OH-terminated α-cristobalite SiO$_2$(101) with 4.9 single Si-OH groups per nm², band of the symmetric Si-C stretch of CH3 bonded to Si (mixed with the symmetric Si-O stretch of O bonded to two Si; motion of the slab's own bonds; one mode per cell) at the reacting site after the step O-H* + SiMe3(NC4H8) → O-SiMe2(NC4H8)* + CH4, lateral cell size 1.6 nm² / DFT (PBEsol) (remark: not checked against measurements; the product may have lower forms; less sure, as it couples to atoms that were held) / infrared intensity I$_⊥$ (per cell, field perpendicular to the surface plane): 2.9 km/mol